Calculated properties

| crystal | space group | theory | remark | net magnetization [μB/atom] |
|---|---|---|---|---|
| PbY3N2 | P63/mmc, #194 | r²SCAN | - | 0.00 |
| AlInSrTe<sub>4</sub> | P4/nbm | r²SCAN | - | 0.00 |
| Al<sub>2</sub>Sr<sub>2</sub>Si<sub>3</sub> | C2/m | r²SCAN | - | 0.00 |
| OsTaTi<sub>4</sub> | P3m1 | r²SCAN | - | 0.03 |
| AgNa<sub>2</sub>KO<sub>2</sub> | Pnnm | r²SCAN | - | 0.00 |
| Y<sub>2</sub>BC<sub>2</sub> | I4/mmm | GGA-PBEsol | - | 0.00 |
| HgAsO<sub>3</sub> | P-31m | r2SCAN+rVV10 | - | 0.00 |
| ThSiTe | I4/mmm | r²SCAN | - | 0.00 |
| CuCa<sub>2</sub>Ge<sub>2</sub> | C2/m | r²SCAN | - | 0.00 |
| AlCd<sub>2</sub>AgO<sub>4</sub> | Pmn2<sub>1</sub> | B3LYP | - | 0.00 |
| AsF5 | P63/mmc | r2SCAN+D4 | - | 0.00 |
| NiMnIn2O6 | P21/c | r2SCAN+rVV10 | the magnetic order is undecided | 0.00 |